Computed values

Formula, Symmetry, Method, Result
ordered Ge0.375Si0.625, Pmm2, PET-OMat-S (machine-learned potential), "isotropic shear modulus μ (Hill approximation) 54.19 GPa; Hill-averaged Young's modulus 130.7 GPa; ν (Hill average) 0.206; hardness (Vickers, empirical estimate) 8.183 GPa; longitudinal sound velocity v_l (polycrystalline) 6.509 km/s; transverse acoustic velocity v_T in polycrystalline form 3.960 km/s"
RbInTe2, I4/mcm, DFT (PBEsol), conduction-band effective mass 0.28 m0
Ni3AuInBi, P3m1, DFT (PBEsol), volume per atom 15 Å³ per atom
CdZnS2, P3m1, DFT (r2SCAN), volume per atom 22 Å³ per atom